DFT results

Within r²SCAN, Ga2SnO4 (Ama2) is found to have an electrons per atom (filled shells, Ga 4s) of 0.5, a band centre from the valence band top (filled shells, Ga 4s) of -6.37 eV, an electrons per atom (filled shells, Ga 4p) of 0.8, a band centre from the valence band top (filled shells, Ga 4p) of -4.08 eV, an electrons per atom (filled shells, Sn 5s) of 1.6 and a band centre from the valence band top (filled shells, Sn 5s) of -3.51 eV. Within r²SCAN, CoFeRh2Ta2Zn2 (P-4m2, no. 115) is found to have a log moment slope with log volume of 4.06 and a hydrostatic bulk modulus of 193 GPa.